Calculated properties

With DFT (r2SCAN), we obtain for SnAg3Y2S6 (C2/m) an Ag 4d electron count per atom (filled states) of 9.8, a centre of gravity of the occupied Ag 4d states with respect to the Fermi energy of -3.62 eV, an Y 4d electron count per atom (filled states) of 1.8, a Sn 5s electron count per atom (filled states) of 1.6, a centre of gravity of the occupied Sn 5s states with respect to the Fermi energy of -6.25 eV and a Sn 5p electron count per atom (filled states) of 1.8. With DFT (r2SCAN), we obtain for lanthanum disilicate (P1) an O 2p electron count per atom (filled states) of 5.0 and an occupied O 2p band centre relative to the VBM of -2.21 eV. With DFT (r2SCAN), we obtain for AlAu5Cu2 (Pbam) a Cu 3d electron count per atom (filled states) of 9.8, a centre of gravity of the occupied Cu 3d states with respect to the Fermi energy of -2.52 eV, an Au 5d electron count per atom (filled states) of 9.7, a centre of gravity of the occupied Au 5d states with respect to the Fermi energy of -4.98 eV, an Al 3p electron count per atom (filled states) of 2.6 and a centre of gravity of the occupied Al 3p states with respect to the Fermi energy of -4.71 eV. Calculations on NiPdTe2 (P-1) with DFT (r2SCAN) yield a Ni 3d electron count per atom (filled states) of 8.9, a centre of gravity of the occupied Ni 3d states with respect to the Fermi energy of -1.98 eV, a Pd 4d electron count per atom (filled states) of 9.3, a centre of gravity of the occupied Pd 4d states with respect to the Fermi energy of -3.14 eV, a Te 5s electron count per atom (filled states) of 1.8 and a centre of gravity of the occupied Te 5s states with respect to the Fermi energy of -11.97 eV. With r2SCAN+rVV10, we obtain for Bi2Ba6PS (P21/c) a P 3p electron count per atom (filled states) of 5.0, a centre of gravity of the occupied P 3p states with respect to the Fermi energy of -1.98 eV, a S 3p electron count per atom (filled states) of 5.5 and a centre of gravity of the occupied S 3p states with respect to the Fermi energy of -3.80 eV. With DFT (r2SCAN), we obtain for Am2O2Br (C2/m) an Am 6d electron count per atom (filled states) of 1.1, a centre of gravity of the occupied Am 6d states with respect to the Fermi energy of -4.95 eV, an Am 5f electron count per atom (filled states) of 6.5, a centre of gravity of the occupied Am 5f states with respect to the Fermi energy of -0.65 eV, an O 2p electron count per atom (filled states) of 4.7 and a centre of gravity of the occupied O 2p states with respect to the Fermi energy of -4.66 eV. Calculations on CuCaSr2Ba (P4/mmm) with DFT (r2SCAN) yield a Ba 5p electron count per atom (filled states) of 6.0, a centre of gravity of the occupied Ba 5p states with respect to the Fermi energy of -14.43 eV, a Cu 3d electron count per atom (filled states) of 9.9 and a centre of gravity of the occupied Cu 3d states with respect to the Fermi energy of -3.24 eV. Calculations on MnAg2GeS4 (I-42m) with DFT (r2SCAN) yield an Ag 4d electron count per atom (filled states) of 9.8, an occupied Ag 4d band centre relative to the VBM of -3.14 eV, a Mn 3d electron count per atom (filled states) of 5.3, an occupied Mn 3d band centre relative to the VBM of -2.80 eV, a Ge 4s electron count per atom (filled states) of 1.2 and an occupied Ge 4s band centre relative to the VBM of -10.57 eV. Calculations on AgRh3Y4 (P4/mmm) with DFT (r2SCAN) yield an Y 4d electron count per atom (filled states) of 2.0, a centre of gravity of the occupied Y 4d states with respect to the Fermi energy of -2.39 eV, a Rh 4d electron count per atom (filled states) of 8.4, a centre of gravity of the occupied Rh 4d states with respect to the Fermi energy of -2.50 eV, an Ag 4d electron count per atom (filled states) of 9.7 and a centre of gravity of the occupied Ag 4d states with respect to the Fermi energy of -5.24 eV. With r2SCAN+rVV10, we obtain for SnY2Te (R-3m) an Y 4d electron count per atom (filled states) of 2.0, a centre of gravity of the occupied Y 4d states with respect to the Fermi energy of -2.37 eV, a Sn 5s electron count per atom (filled states) of 1.4, a centre of gravity of the occupied Sn 5s states with respect to the Fermi energy of -7.04 eV, a Sn 5p electron count per atom (filled states) of 3.3 and a centre of gravity of the occupied Sn 5p states with respect to the Fermi energy of -1.41 eV. Calculations on C10H10Cl2N2S2Zn (C2/c) with r2SCAN+rVV10 yield a C 2p electron count per atom (filled states) of 2.7, an occupied C 2p band centre relative to the VBM of -5.39 eV, a S 3p electron count per atom (filled states) of 4.5, an occupied S 3p band centre relative to the VBM of -1.94 eV, a Cl 3p electron count per atom (filled states) of 5.7 and an occupied Cl 3p band centre relative to the VBM of -1.91 eV. With DFT (r2SCAN), we obtain for ordered LaNi2Sn1.5Ge0.5 (P-4m2) a La 5d electron count per atom (filled states) of 2.2, a centre of gravity of the occupied La 5d states with respect to the Fermi energy of -2.46 eV, a La 4f electron count per atom (filled states) of 0.2, a centre of gravity of the occupied La 4f states with respect to the Fermi energy of -1.65 eV, a Ni 3d electron count per atom (filled states) of 8.9 and a centre of gravity of the occupied Ni 3d states with respect to the Fermi energy of -1.76 eV.